At the TASK on r2SCAN+rVV10 geometries level, a ferroelectric Pca2_1 Hf₀.₅Zr₀.₅O₂(111) film sandwiched between Ru(0001) electrodes under short-circuit conditions (6 cation planes thick, ordered alloy, hcp Ru strained to fit the film, abrupt single-domain model, polarization counted from cubic fluorite, with W in place of all the outermost cations and 1 O added for each outermost cation at its top interface, polarized toward the top interface) (remark: not checked against measurements; the film became distorted at an interface) shows a top-interface n-type SBH change from its stoichiometric value of -0.67 eV.
According to TASK on r2SCAN+rVV10 geometries, a ferroelectric Pca2_1 Hf₀.₅Zr₀.₅O₂(001) film sandwiched between Mo(110) electrodes under short-circuit conditions (8-cation-plane ordered alloy film, Mo (bcc) strained to match, abrupt contacts, up-polarized single-domain state, P vs. cubic fluorite, top contact with 1/2 added H per terminal cation) (remark: not checked against measurements) has a top-interface n-type SBH change from its stoichiometric value of 0.44 eV.
According to LDA on r2SCAN+rVV10 geometries, a shorted capacitor of tetragonal (P4mm) PbTiO3 (001) between Pt(001) electrodes (17 cation planes thick, ending in PbO, fcc Pt strained to fit the film, single domain, with Ba in place of all the outermost cations at its top interface, polarized away from the top interface) (remark: not checked against measurements; an interface reacted) has a top-interface n-type SBH change from its stoichiometric value of 0.16 eV.
According to PBEsol on r2SCAN+rVV10 geometries, a ferroelectric Pca2_1 Hf₀.₅Zr₀.₅O₂(001) film sandwiched between W(110) electrodes under short-circuit conditions (8 cation planes thick, ordered alloy, bcc W strained to fit the film, abrupt single-domain model, polarization counted from cubic fluorite, with 1/2 O removed and 1/2 F added for each outermost cation at its top interface, polarized away from the top interface) (remark: not checked against measurements) has a top-interface n-type SBH change from its stoichiometric value of -0.23 eV.